Relaxed structures from a DFT study of these cases:
- a 2-atom Sn cluster on monolayer h-BN
- a single Sn adatom on monolayer h-BN
- a 3-atom Sn cluster on monolayer h-BN
- a 4-atom Sn cluster on monolayer h-BN
- a 5-atom Sn cluster on monolayer h-BN
- a 6-atom Sn cluster on monolayer h-BN

They can include metastable forms and reference structures, such as a clean host or a free molecule. Learned potentials proposed many of the starting structures, and made any amorphous part.

A slab (B25N25Sn3, net moment 2 μB), relaxed in PBEsol:
53
Lattice="12.5185 0 0 6.2592 10.8413 0 0 0 18.5311" pbc="T T F"
B 0.001 -0.001 2.007
B 2.504 0 2.021
B 5.007 -0.001 2.009
B 7.51 0 1.984
B 10.016 -0.001 1.982
N 1.252 0.723 2.016
N 3.756 0.723 2.017
N 6.259 0.723 1.989
N 8.763 0.723 1.959
N 11.267 0.722 1.986
B 1.252 2.168 2.014
B 3.755 2.168 2.014
B 6.258 2.168 1.983
B 8.764 2.169 1.957
B 11.268 2.167 1.982
N 2.504 2.891 2.02
N 5.007 2.891 2
N 7.511 2.891 1.958
N 10.015 2.891 1.955
N 12.519 2.891 2.002
B 2.504 4.337 2.02
B 5.007 4.337 2.007
B 7.511 4.338 1.982
B 10.014 4.338 1.982
B 12.519 4.337 2.008
N 3.756 5.059 2.019
N 6.259 5.059 1.999
N 8.763 5.06 1.986
N 11.266 5.059 2.002
N 13.77 5.059 2.02
B 3.755 6.505 2.019
B 6.259 6.505 2.012
B 8.762 6.506 2.007
B 11.266 6.505 2.014
B 13.77 6.505 2.021
N 5.007 7.228 2.017
N 7.511 7.228 2.015
N 10.014 7.228 2.016
N 12.518 7.227 2.02
N 15.022 7.228 2.019
B 5.008 8.673 2.011
B 7.511 8.674 2.02
B 10.015 8.673 2.021
B 12.518 8.673 2.014
B 15.022 8.673 2.007
N 6.259 9.396 2.015
N 8.763 9.396 2.023
N 11.267 9.396 2.017
N 13.77 9.396 2.002
N 16.274 9.396 1.999
Sn 8.8 0.53 5.569
Sn 7.313 2.941 5.568
Sn 10.141 3.021 5.646

A slab (B25N25Sn3, net moment 2 μB), relaxed in rev-vdW-DF2:
53
Lattice="12.5465 0 0 6.2732 10.8656 0 0 0 18.5725" pbc="T T F"
B 8.783 2.174 1.944
N 10.037 2.897 1.948
B 0.001 0 2.014
B 2.51 0 2.032
B 5.018 -0.001 2.016
B 7.527 0 1.979
B 10.039 -0.001 1.978
N 1.255 0.724 2.026
N 3.764 0.724 2.026
N 6.273 0.724 1.988
N 8.783 0.725 1.951
N 11.292 0.724 1.986
B 1.255 2.173 2.022
B 3.764 2.173 2.021
B 6.272 2.173 1.979
B 11.293 2.172 1.979
N 2.509 2.897 2.029
N 5.019 2.897 2.003
N 7.528 2.898 1.951
N 12.546 2.897 2.006
B 2.509 4.346 2.03
B 5.018 4.346 2.011
B 7.528 4.348 1.978
B 10.037 4.347 1.979
B 12.547 4.346 2.014
N 3.764 5.071 2.027
N 6.273 5.07 2.002
N 8.783 5.071 1.986
N 11.291 5.07 2.005
N 13.801 5.071 2.029
B 3.764 6.519 2.028
B 6.273 6.519 2.019
B 8.782 6.52 2.014
B 11.291 6.519 2.022
B 13.801 6.519 2.03
N 5.019 7.244 2.026
N 7.528 7.244 2.024
N 10.037 7.243 2.026
N 12.546 7.244 2.029
N 15.056 7.244 2.028
B 5.019 8.692 2.019
B 7.528 8.693 2.031
B 10.037 8.692 2.032
B 12.547 8.692 2.022
B 15.056 8.692 2.011
N 6.273 9.417 2.024
N 8.783 9.417 2.035
N 11.292 9.417 2.027
N 13.801 9.418 2.004
N 16.31 9.417 2.001
Sn 8.821 0.52 5.591
Sn 7.32 2.954 5.59
Sn 10.175 3.035 5.654

A slab (B25N25Sn3, net moment 2 μB), relaxed in PBEsol:
53
Lattice="12.5185 0 0 6.2592 10.8413 0 0 0 18.5311" pbc="T T F"
B 0 0 2.01
B 2.504 0 2.015
B 5.008 0 2.008
B 7.511 0.002 1.997
B 10.015 0 1.998
N 1.252 0.723 2.017
N 3.756 0.722 2.018
N 6.259 0.723 2.009
N 8.763 0.723 2.003
N 11.267 0.723 2.008
B 1.252 2.168 2.016
B 3.756 2.168 2.021
B 6.259 2.169 2.017
B 8.763 2.168 2.011
B 11.267 2.168 2.01
N 2.504 2.891 2.018
N 5.007 2.891 2.022
N 7.511 2.891 2.017
N 10.015 2.891 2.01
N 12.518 2.891 2.011
B 2.504 4.336 2.009
B 5.008 4.336 2.018
B 7.511 4.337 2.015
B 10.014 4.336 2.003
B 12.518 4.336 1.999
N 3.756 5.059 2.01
N 6.259 5.06 2.017
N 8.763 5.059 2.007
N 11.266 5.059 1.99
N 13.771 5.06 1.996
B 3.757 6.504 1.998
B 6.26 6.505 2.011
B 8.762 6.504 2.002
B 11.265 6.504 1.985
B 13.771 6.504 1.98
N 5.008 7.228 2.004
N 7.511 7.228 2.009
N 10.014 7.227 1.987
N 12.518 7.228 1.968
N 15.023 7.227 1.98
B 5.008 8.673 1.998
B 7.511 8.673 2.009
B 10.014 8.673 1.998
B 12.518 8.674 1.98
B 15.023 8.674 1.984
N 6.259 9.396 2.007
N 8.763 9.396 2.01
N 11.267 9.396 1.995
N 13.77 9.397 1.978
N 16.275 9.396 1.984
Sn 12.082 7.04 5.537
Sn 14.599 8.355 5.543
Sn 13.621 7.143 7.906

A slab (B25N25Sn3, net moment 2 μB), relaxed in rev-vdW-DF2:
53
Lattice="12.5465 0 0 6.2732 10.8656 0 0 0 18.5725" pbc="T T F"
B 0 0 2.019
B 2.509 0 2.024
B 5.019 0 2.014
B 7.528 0.002 1.999
B 10.037 0 2.002
N 1.255 0.725 2.026
N 3.764 0.724 2.027
N 6.273 0.725 2.016
N 8.783 0.724 2.009
N 11.291 0.724 2.015
B 1.255 2.173 2.025
B 3.764 2.173 2.031
B 6.273 2.174 2.027
B 8.782 2.173 2.02
B 11.292 2.173 2.018
N 2.51 2.898 2.027
N 5.018 2.897 2.032
N 7.528 2.898 2.026
N 10.037 2.897 2.018
N 12.546 2.898 2.018
B 2.509 4.346 2.016
B 5.019 4.346 2.028
B 7.528 4.346 2.025
B 10.037 4.346 2.009
B 12.546 4.346 2.002
N 3.764 5.07 2.017
N 6.273 5.071 2.027
N 8.783 5.07 2.014
N 11.292 5.07 1.99
N 13.801 5.071 1.996
B 3.765 6.519 2
B 6.274 6.52 2.02
B 8.782 6.519 2.007
B 11.29 6.518 1.979
B 13.802 6.519 1.973
N 5.018 7.244 2.009
N 7.528 7.244 2.016
N 10.037 7.243 1.986
N 12.546 7.244 1.96
N 15.056 7.243 1.975
B 5.019 8.693 2.002
B 7.528 8.693 2.017
B 10.037 8.692 2
B 12.546 8.694 1.972
B 15.057 8.693 1.975
N 6.273 9.417 2.015
N 8.783 9.417 2.016
N 11.292 9.416 1.996
N 13.801 9.418 1.973
N 16.311 9.417 1.982
Sn 12.105 7.06 5.556
Sn 14.649 8.389 5.563
Sn 13.666 7.151 7.94

A slab (B25N25Sn4), relaxed in r2SCAN+rVV10:
54
Lattice="12.4975 0 0 6.2488 10.8232 0 0 0 18.5" pbc="T T F"
B 2.503 0 1.984
B 5 0 2
B 7.499 0 2.014
B 9.997 0 1.997
B 12.494 0 1.982
N 1.25 0.722 2.004
N 3.749 0.722 1.99
N 6.249 0.721 2.012
N 8.748 0.721 2.011
N 11.248 0.722 1.988
B 3.75 2.165 2.004
B 6.249 2.164 2.016
B 8.748 2.164 2.015
B 11.247 2.166 2.003
B 13.747 2.17 2.004
N 2.5 2.887 2.002
N 4.999 2.886 2.012
N 7.499 2.886 2.017
N 9.998 2.886 2.011
N 12.497 2.887 2.001
B 2.499 4.331 2.013
B 4.998 4.329 2.01
B 7.498 4.328 2.009
B 9.999 4.329 2.01
B 12.498 4.331 2.013
N 3.749 5.051 2.011
N 6.249 5.05 2
N 8.748 5.05 2.001
N 11.248 5.051 2.011
N 13.747 5.051 2.016
B 3.748 6.493 2.003
B 6.245 6.491 1.992
B 8.752 6.491 1.993
B 11.249 6.493 2.005
B 13.747 6.494 2.016
N 4.999 7.215 1.981
N 7.498 7.216 1.997
N 9.999 7.215 1.984
N 12.498 7.215 2.011
N 14.997 7.215 2.01
B 7.498 8.66 1.969
B 10.001 8.657 1.981
B 12.498 8.658 2.007
B 14.996 8.658 2.006
B 17.494 8.657 1.978
N 6.249 9.38 1.959
N 8.748 9.38 1.962
N 11.248 9.38 1.991
N 13.747 9.38 2.011
N 16.247 9.38 1.988
Sn 1.253 0.969 5.364
Sn 7.497 6.988 5.382
Sn 8.983 9.388 5.438
Sn 6.016 9.391 5.463

A slab (B25N25Sn4), relaxed in r2SCAN+rVV10:
54
Lattice="12.4975 0 0 6.2488 10.8232 0 0 0 18.5" pbc="T T F"
B 0 -0.001 2.017
B 2.499 0.001 2.002
B 4.999 0.006 2
B 7.499 0.001 2.002
B 9.998 -0.001 2.018
N 1.25 0.721 2.013
N 3.749 0.723 2.001
N 6.249 0.723 2
N 8.748 0.721 2.012
N 11.248 0.721 2.018
B 1.251 2.164 2.012
B 3.749 2.166 2.014
B 6.249 2.166 2.013
B 8.747 2.164 2.012
B 11.248 2.164 2.011
N 2.5 2.886 2.014
N 4.999 2.886 2.018
N 7.498 2.886 2.013
N 9.998 2.886 1.999
N 12.498 2.886 2.002
B 2.501 4.329 2.008
B 4.999 4.329 2.019
B 7.497 4.329 2.006
B 9.995 4.327 1.991
B 12.501 4.327 1.993
N 3.749 5.051 2.014
N 6.249 5.051 2.013
N 8.748 5.05 1.982
N 11.248 5.051 1.992
N 13.748 5.05 1.985
B 3.75 6.494 2.011
B 6.248 6.493 2.009
B 8.745 6.492 1.977
B 11.248 6.496 1.961
B 13.751 6.492 1.982
N 4.999 7.215 2.015
N 7.498 7.215 1.989
N 9.998 7.215 1.952
N 12.497 7.215 1.955
N 14.997 7.215 1.993
B 4.999 8.658 2.016
B 7.498 8.658 1.997
B 9.995 8.658 1.976
B 12.501 8.659 1.979
B 14.998 8.658 2.001
N 6.249 9.379 2.013
N 8.748 9.38 1.985
N 11.248 9.381 1.995
N 13.747 9.38 1.988
N 16.247 9.379 2.014
Sn 11.218 4.827 5.407
Sn 11.274 9.636 5.391
Sn 9.764 7.249 5.481
Sn 12.73 7.215 5.462

A slab (B25N25Sn4), relaxed in r2SCAN+rVV10:
54
Lattice="12.4975 0 0 6.2488 10.8232 0 0 0 18.5" pbc="T T F"
N 12.497 7.215 1.941
B 0 0 2.018
B 2.5 0 2.019
B 4.999 0 2.008
B 7.499 0 1.996
B 9.998 -0.001 2.008
N 1.25 0.722 2.018
N 3.749 0.722 2.019
N 6.249 0.721 2.009
N 8.748 0.721 2.008
N 11.248 0.721 2.014
B 1.249 2.165 2.007
B 3.749 2.165 2.018
B 6.249 2.164 2.018
B 8.748 2.164 2.014
B 11.248 2.164 2.006
N 2.499 2.887 2.011
N 4.999 2.886 2.021
N 7.498 2.886 2.018
N 9.998 2.886 2.008
N 12.497 2.886 1.991
B 2.5 4.33 1.991
B 5 4.329 2.015
B 7.499 4.329 2.017
B 9.997 4.328 1.999
B 12.497 4.329 1.978
N 3.75 5.051 2
N 6.249 5.051 2.018
N 8.748 5.051 2.01
N 11.247 5.051 1.976
N 13.747 5.051 1.966
B 3.749 6.494 1.986
B 6.249 6.494 2.015
B 8.748 6.494 2.008
B 11.248 6.494 1.968
B 13.747 6.495 1.951
N 4.999 7.215 2.006
N 7.499 7.216 2.017
N 9.998 7.215 1.994
N 14.997 7.215 1.955
B 4.999 8.659 2.008
B 7.498 8.659 2.018
B 9.998 8.659 2.001
B 12.498 8.658 1.966
B 14.997 8.659 1.974
N 6.249 9.38 2.019
N 8.749 9.38 2.017
N 11.248 9.38 1.993
N 13.747 9.38 1.967
N 16.247 9.379 1.998
Sn 12.827 4.97 5.599
Sn 13.867 7.597 5.561
Sn 13.564 6.076 8.095
Sn 14.601 8.698 8.058

A slab (B25N25Sn4), relaxed in PBEsol:
54
Lattice="12.5185 0 0 6.2592 10.8413 0 0 0 18.5311" pbc="T T F"
B 2.508 0 2.023
B 5.009 0 1.992
B 7.511 0 1.989
B 10.013 0 1.995
B 12.514 0.001 2.027
N 3.756 0.723 1.998
N 6.259 0.723 1.989
N 8.763 0.723 1.99
N 11.266 0.723 2.002
B 3.756 2.169 2.002
B 6.259 2.168 1.995
B 8.763 2.168 1.996
B 11.266 2.17 2.004
B 13.77 2.175 2.027
N 2.504 2.892 2.006
N 5.007 2.891 1.996
N 7.511 2.891 1.997
N 10.015 2.891 1.998
N 12.518 2.893 2.007
B 2.503 4.338 2.003
B 5.006 4.336 2.001
B 7.511 4.336 2.006
B 10.016 4.336 2.002
B 12.519 4.338 2.004
N 3.755 5.059 1.999
N 6.259 5.059 2.005
N 8.764 5.059 2.005
N 11.267 5.059 2
N 13.77 5.06 2.002
B 6.255 6.502 2.019
B 8.768 6.502 2.018
B 11.269 6.504 1.996
B 13.77 6.505 1.996
B 16.272 6.504 1.996
N 5.006 7.226 1.998
N 7.511 7.227 2.048
N 10.016 7.227 1.996
N 12.519 7.228 1.993
N 15.022 7.227 1.993
B 7.511 8.675 2.027
B 10.019 8.671 2.001
B 12.52 8.673 1.99
B 15.021 8.673 1.991
B 17.522 8.671 2.004
N 6.259 9.396 2.014
N 8.763 9.396 2.008
N 11.267 9.396 1.988
N 13.77 9.396 1.988
N 16.273 9.396 1.99
N 1.252 0.724 2.055
Sn 1.255 0.987 5.297
Sn 7.506 7.034 5.349
Sn 6.021 9.434 5.384
Sn 8.989 9.43 5.433

A slab (B25N25Sn4), relaxed in rev-vdW-DF2:
54
Lattice="12.5465 0 0 6.2732 10.8656 0 0 0 18.5725" pbc="T T F"
B 2.512 0 1.99
B 5.019 0 2.005
B 7.528 -0.001 2.021
B 10.036 0 2.005
B 12.543 0.001 1.991
N 1.255 0.725 2.009
N 3.764 0.725 1.996
N 6.273 0.724 2.019
N 8.783 0.724 2.018
N 11.292 0.725 1.996
B 3.764 2.174 2.009
B 6.273 2.173 2.022
B 8.783 2.173 2.022
B 11.291 2.174 2.009
B 13.801 2.179 2.009
N 2.51 2.898 2.008
N 5.019 2.897 2.018
N 7.528 2.897 2.022
N 10.037 2.898 2.018
N 12.546 2.899 2.008
B 2.509 4.347 2.02
B 5.018 4.346 2.016
B 7.528 4.345 2.014
B 10.038 4.346 2.017
B 12.547 4.348 2.021
N 3.764 5.071 2.019
N 6.273 5.07 2.006
N 8.783 5.07 2.007
N 11.292 5.071 2.019
N 13.801 5.071 2.026
B 3.763 6.519 2.012
B 6.27 6.517 1.999
B 8.786 6.517 1.999
B 11.293 6.519 2.012
B 13.801 6.52 2.026
N 5.018 7.243 1.991
N 7.528 7.244 2.004
N 10.037 7.243 1.991
N 12.547 7.244 2.02
N 15.056 7.244 2.02
B 7.528 8.694 1.98
B 10.04 8.691 1.989
B 12.547 8.692 2.016
B 15.056 8.692 2.016
B 17.562 8.691 1.989
N 6.273 9.417 1.974
N 8.782 9.417 1.973
N 11.292 9.417 1.999
N 13.801 9.416 2.021
N 16.311 9.417 1.999
Sn 1.256 0.976 5.41
Sn 7.524 6.986 5.429
Sn 6.023 9.415 5.49
Sn 9.03 9.412 5.498

A slab (B25N25Sn4), relaxed in PBEsol:
54
Lattice="12.5185 0 0 6.2592 10.8413 0 0 0 18.5311" pbc="T T F"
B -0.001 0 2.017
B 2.504 0 2.018
B 5.008 0 2.008
B 7.511 0 1.999
B 10.015 0.001 2.009
N 1.252 0.722 2.018
N 3.756 0.722 2.018
N 6.259 0.723 2.01
N 8.763 0.723 2.008
N 11.267 0.723 2.015
B 1.252 2.167 2.01
B 3.756 2.167 2.018
B 6.26 2.169 2.017
B 8.763 2.168 2.014
B 11.266 2.168 2.009
N 2.504 2.89 2.013
N 5.007 2.891 2.02
N 7.511 2.891 2.018
N 10.015 2.892 2.011
N 12.519 2.89 1.999
B 2.504 4.335 1.997
B 5.007 4.337 2.015
B 7.511 4.337 2.017
B 10.015 4.337 2.004
B 12.518 4.335 1.993
N 3.755 5.059 2.003
N 6.259 5.059 2.017
N 8.763 5.059 2.011
N 11.267 5.06 1.987
N 13.771 5.06 1.98
B 3.756 6.505 1.991
B 6.259 6.505 2.015
B 8.763 6.505 2.009
B 11.267 6.506 1.978
B 13.77 6.506 1.969
N 5.007 7.228 2.007
N 7.511 7.227 2.016
N 10.015 7.227 1.997
N 12.518 7.228 1.954
N 15.023 7.227 1.967
B 5.007 8.673 2.008
B 7.511 8.673 2.017
B 10.015 8.673 2.002
B 12.519 8.674 1.976
B 15.022 8.674 1.983
N 6.259 9.395 2.018
N 8.763 9.396 2.016
N 11.267 9.396 1.996
N 13.771 9.396 1.975
N 16.274 9.396 2.001
Sn 13.891 7.598 5.648
Sn 12.862 4.965 5.668
Sn 14.631 8.684 8.149
Sn 13.605 6.056 8.171

A slab (B25N25Sn4), relaxed in rev-vdW-DF2:
54
Lattice="12.5465 0 0 6.2732 10.8656 0 0 0 18.5725" pbc="T T F"
N 12.546 7.243 1.948
B 0 0.001 2.025
B 2.509 0.001 2.027
B 5.018 0 2.016
B 7.529 0 2.005
N 1.255 0.726 2.026
N 3.764 0.726 2.027
N 6.273 0.723 2.018
N 8.783 0.724 2.017
N 11.291 0.724 2.022
B 3.764 2.174 2.026
B 6.273 2.172 2.028
B 8.782 2.173 2.024
B 11.292 2.172 2.013
B 13.8 2.174 2.012
N 2.509 2.899 2.016
N 5.019 2.897 2.03
N 7.527 2.897 2.029
N 10.038 2.897 2.018
N 12.546 2.898 1.996
B 2.51 4.347 1.995
B 5.02 4.346 2.024
B 7.528 4.346 2.028
B 10.036 4.345 2.008
B 12.546 4.346 1.982
N 3.765 5.071 2.006
N 6.274 5.071 2.028
N 8.782 5.071 2.02
N 11.29 5.07 1.984
N 13.801 5.071 1.97
B 3.764 6.52 1.993
B 6.274 6.52 2.025
B 8.783 6.52 2.017
B 11.292 6.519 1.975
B 13.801 6.52 1.956
N 5.019 7.243 2.014
N 7.528 7.245 2.027
N 10.038 7.244 2.001
N 15.056 7.244 1.962
B 5.019 8.692 2.016
B 7.528 8.694 2.027
B 10.038 8.693 2.009
B 12.547 8.692 1.973
B 15.055 8.693 1.98
N 6.273 9.418 2.027
N 8.783 9.417 2.025
N 11.293 9.417 2
N 13.8 9.417 1.975
N 16.31 9.415 2.005
B 16.31 10.864 2.016
Sn 12.889 4.938 5.637
Sn 13.907 7.611 5.591
Sn 14.707 8.713 8.105
Sn 13.69 6.044 8.151

A slab (B25N25Sn5, net moment 2 μB), relaxed in r2SCAN+rVV10:
55
Lattice="12.4975 0 0 6.2488 10.8232 0 0 0 18.5" pbc="T T F"
B 0 0 2.004
B 2.5 0 2.021
B 4.999 0 2.024
B 7.498 0 2.008
B 9.998 0 1.992
N 1.25 0.722 2.001
N 3.749 0.722 2.018
N 6.249 0.722 2.017
N 8.748 0.721 1.988
N 11.248 0.721 1.979
B 1.251 2.163 1.977
B 3.75 2.164 2
B 6.248 2.164 2.01
B 8.746 2.163 1.98
B 11.247 2.163 1.963
N 2.5 2.886 1.972
N 4.999 2.886 2.006
N 7.498 2.886 1.998
N 9.998 2.886 1.957
N 12.498 2.886 1.958
B 2.502 4.328 1.977
B 5 4.329 2.006
B 7.498 4.329 2.006
B 9.997 4.331 1.974
B 12.495 4.329 1.962
N 3.749 5.051 1.99
N 6.249 5.051 2.017
N 8.748 5.051 1.999
N 11.248 5.051 1.966
N 13.747 5.05 1.973
B 3.75 6.494 1.999
B 6.249 6.494 2.024
B 8.748 6.494 2.02
B 11.248 6.495 1.996
B 13.748 6.497 1.984
N 4.999 7.215 2.017
N 7.499 7.215 2.032
N 9.998 7.215 2.021
N 12.497 7.216 1.992
N 14.997 7.216 1.987
B 4.999 8.659 2.017
B 7.498 8.659 2.032
B 9.998 8.659 2.03
B 12.497 8.66 2.012
B 14.997 8.659 2.002
N 6.249 9.38 2.022
N 8.748 9.38 2.033
N 11.248 9.38 2.026
N 13.747 9.38 2.009
N 16.247 9.38 2.006
Sn 13.766 5.41 5.348
Sn 9.703 2.725 5.484
Sn 12.531 2.699 5.581
Sn 2.823 3.063 5.858
Sn 10.99 5.193 6.077

A slab (B25N25Sn5, net moment 2 μB), relaxed in r2SCAN+rVV10:
55
Lattice="12.4975 0 0 6.2488 10.8232 0 0 0 18.5" pbc="T T F"
B 8.746 6.494 1.946
N 7.499 7.216 1.934
B 0 0.001 2.029
B 2.5 0 2.022
B 4.999 0.001 2.018
B 7.498 0 2.029
B 9.998 0 2.033
N 1.25 0.721 2.033
N 3.749 0.722 2.027
N 6.248 0.722 2.025
N 8.748 0.722 2.032
N 11.248 0.722 2.034
B 1.25 2.164 2.03
B 3.749 2.165 2.025
B 6.249 2.164 2.014
B 8.748 2.164 2.013
B 11.248 2.165 2.019
N 2.499 2.886 2.026
N 4.999 2.887 2.01
N 7.498 2.886 1.998
N 9.998 2.886 1.999
N 12.498 2.886 2.017
B 2.5 4.329 2.012
B 4.998 4.328 1.986
B 7.499 4.328 1.967
B 9.999 4.328 1.972
B 12.498 4.328 1.996
N 3.749 5.051 1.994
N 6.249 5.051 1.95
N 8.749 5.051 1.952
N 11.248 5.051 1.959
N 13.748 5.05 2.005
B 3.749 6.494 1.995
B 6.249 6.495 1.951
B 11.251 6.492 1.967
B 13.748 6.493 2
N 5 7.215 1.979
N 9.998 7.215 1.965
N 12.498 7.215 1.982
N 14.997 7.215 2.009
B 7.497 8.659 1.982
B 9.998 8.662 1.985
B 12.498 8.659 2.002
B 14.997 8.658 2.021
B 17.496 8.659 2.006
N 6.248 9.38 2.01
N 8.748 9.379 1.997
N 11.248 9.38 1.997
N 13.747 9.38 2.022
N 16.246 9.38 2.027
Sn 10.369 7.334 5.351
Sn 5.783 5.707 5.488
Sn 8.524 4.996 5.643
Sn 11.324 4.683 5.86
Sn 7.624 7.798 6.07

A slab (B25N25Sn5), relaxed in r2SCAN+rVV10:
55
Lattice="12.4975 0 0 6.2488 10.8232 0 0 0 18.5" pbc="T T F"
B -0.001 -0.001 2.006
B 2.5 0 1.98
B 5 0 1.991
B 7.498 0 2.019
B 9.996 -0.001 2.028
N 1.249 0.721 1.973
N 3.75 0.722 1.966
N 6.249 0.723 2.008
N 8.747 0.722 2.03
N 11.246 0.72 2.017
B 3.752 2.164 1.968
B 6.25 2.165 2.011
B 8.749 2.165 2.027
B 11.247 2.163 1.997
B 13.744 2.163 1.959
N 2.499 2.885 1.956
N 4.999 2.886 1.991
N 7.499 2.887 2.027
N 9.999 2.886 2.014
N 12.496 2.885 1.956
B 2.502 4.33 1.966
B 5 4.33 2.002
B 7.5 4.33 2.027
B 9.998 4.329 2.009
B 12.495 4.327 1.965
N 3.749 5.05 1.982
N 6.249 5.051 2.024
N 8.749 5.052 2.023
N 11.249 5.051 1.984
N 13.747 5.051 1.96
B 3.75 6.494 2.002
B 6.249 6.494 2.026
B 8.749 6.495 2.02
B 11.247 6.494 1.989
B 13.747 6.496 1.972
N 4.999 7.215 2.023
N 7.499 7.216 2.026
N 9.999 7.217 2.005
N 12.498 7.215 1.974
N 14.998 7.215 1.991
B 4.998 8.659 2.026
B 7.499 8.659 2.017
B 9.999 8.66 2.001
B 12.498 8.659 1.994
B 14.996 8.658 2.012
N 6.248 9.38 2.021
N 8.749 9.381 2.001
N 11.249 9.381 1.995
N 13.747 9.38 2.01
N 16.246 9.379 2.027
Sn 2.617 2.192 5.357
Sn 13.484 5.578 5.368
Sn 12.569 3.05 6.176
Sn 3.266 4.585 6.673
Sn 13.902 3.68 8.569

A slab (B25N25Sn5), relaxed in r2SCAN+rVV10:
55
Lattice="12.4975 0 0 6.2488 10.8232 0 0 0 18.5" pbc="T T F"
B 6.247 2.166 1.945
N 4.999 2.886 1.945
B 0 0 2.023
B 2.499 0 1.998
B 7.5 -0.001 1.982
B 9.998 0 2.014
N 1.25 0.722 2.016
N 3.749 0.722 1.966
N 6.248 0.721 1.95
N 8.748 0.722 1.989
N 11.248 0.722 2.023
B 1.25 2.164 2.019
B 3.749 2.165 1.972
B 8.75 2.164 1.983
B 11.248 2.164 2.022
N 2.5 2.886 2.004
N 7.498 2.886 1.951
N 9.998 2.886 2.005
N 12.498 2.886 2.028
B 2.5 4.329 2.014
B 4.998 4.33 1.97
B 7.499 4.332 1.961
B 9.999 4.329 2.004
B 12.498 4.329 2.029
N 3.75 5.051 2.001
N 6.249 5.051 1.963
N 8.749 5.051 1.983
N 11.248 5.051 2.023
N 13.748 5.051 2.03
B 3.749 6.494 2.015
B 6.249 6.495 1.995
B 8.749 6.494 2.001
B 11.248 6.494 2.02
B 13.748 6.494 2.027
N 4.999 7.215 2.013
N 7.499 7.215 2.005
N 9.998 7.215 2.012
N 12.498 7.216 2.022
N 14.997 7.215 2.025
B 4.999 8.659 2.022
B 7.498 8.659 2.014
B 9.998 8.658 2
B 12.498 8.658 2.002
B 14.997 8.658 2.019
N 6.249 9.38 2.022
N 8.748 9.38 2.006
N 11.248 9.379 1.98
N 13.747 9.38 2.003
N 16.247 9.38 2.021
B 11.245 10.821 1.961
Sn 5.539 0.386 5.362
Sn 7.328 3.681 5.361
Sn 4.744 2.951 6.181
Sn 7.87 1.254 6.66
Sn 6.056 2.242 8.561

A slab (B25N25Sn5, net moment 2 μB), relaxed in PBEsol:
55
Lattice="12.5185 0 0 6.2592 10.8413 0 0 0 18.5311" pbc="T T F"
B 0 -0.001 2.007
B 2.504 0 2.006
B 5.008 0 2.005
B 7.511 0 2.002
B 10.015 -0.001 2.003
N 1.252 0.723 2.002
N 3.756 0.722 2.005
N 6.259 0.723 2.004
N 8.763 0.722 1.999
N 11.267 0.723 2.002
B 1.253 2.167 2.001
B 3.757 2.167 2.003
B 6.259 2.167 2.006
B 8.761 2.167 2.003
B 11.267 2.166 2.004
N 2.504 2.89 1.991
N 5.008 2.891 2.006
N 7.511 2.891 2.005
N 10.015 2.891 1.999
N 12.519 2.891 1.997
B 2.506 4.335 2.002
B 5.008 4.336 2.008
B 7.511 4.337 2.008
B 10.014 4.339 2.002
B 12.516 4.336 1.997
N 3.756 5.059 2.004
N 6.259 5.059 2.01
N 8.763 5.059 2.005
N 11.266 5.06 1.987
N 13.77 5.059 2.001
B 3.756 6.505 2.007
B 6.259 6.505 2.012
B 8.762 6.505 2.009
B 11.266 6.506 1.996
B 13.77 6.509 2.002
N 5.007 7.227 2.01
N 7.511 7.228 2.012
N 10.015 7.228 2.003
N 12.518 7.228 1.994
N 15.022 7.228 1.998
B 5.008 8.673 2.009
B 7.511 8.673 2.011
B 10.015 8.674 2.006
B 12.518 8.674 2
B 15.022 8.674 2.001
N 6.259 9.396 2.01
N 8.763 9.396 2.009
N 11.267 9.396 2.003
N 13.77 9.396 2
N 16.274 9.396 2.004
Sn 13.815 5.361 5.349
Sn 9.746 2.754 5.479
Sn 12.567 2.663 5.654
Sn 2.84 3.014 5.859
Sn 11.061 5.184 6.138

A slab (B25N25Sn5, net moment 2 μB), relaxed in rev-vdW-DF2:
55
Lattice="12.5465 0 0 6.2732 10.8656 0 0 0 18.5725" pbc="T T F"
B 0 -0.001 2.012
B 2.51 0 2.023
B 5.019 0 2.031
B 7.528 0 2.02
B 10.037 0 2.007
N 1.255 0.724 2.004
N 3.764 0.724 2.02
N 6.273 0.724 2.026
N 8.782 0.724 2.002
N 11.292 0.724 1.993
B 1.256 2.172 1.978
B 3.765 2.172 2
B 6.273 2.173 2.017
B 8.78 2.172 1.993
B 11.292 2.171 1.975
N 2.51 2.897 1.969
N 5.018 2.897 2.008
N 7.527 2.897 2.007
N 10.037 2.898 1.973
N 12.546 2.897 1.965
B 2.511 4.345 1.976
B 5.019 4.346 2.008
B 7.528 4.347 2.013
B 10.037 4.348 1.984
B 12.544 4.345 1.969
N 3.764 5.07 1.991
N 6.273 5.07 2.022
N 8.783 5.071 2.006
N 11.291 5.071 1.973
N 13.8 5.07 1.977
B 3.764 6.519 2.007
B 6.273 6.519 2.032
B 8.782 6.52 2.026
B 11.292 6.521 2.001
B 13.802 6.523 1.992
N 5.018 7.244 2.028
N 7.528 7.244 2.039
N 10.037 7.244 2.025
N 12.547 7.244 2.002
N 15.056 7.244 1.999
B 5.019 8.693 2.03
B 7.528 8.693 2.041
B 10.037 8.693 2.037
B 12.547 8.693 2.023
B 15.056 8.693 2.016
N 6.273 9.417 2.033
N 8.783 9.417 2.04
N 11.292 9.417 2.035
N 13.801 9.417 2.023
N 16.311 9.417 2.02
Sn 13.959 5.343 5.363
Sn 9.739 2.746 5.494
Sn 12.601 2.654 5.613
Sn 2.903 2.898 5.789
Sn 11.091 5.245 5.975
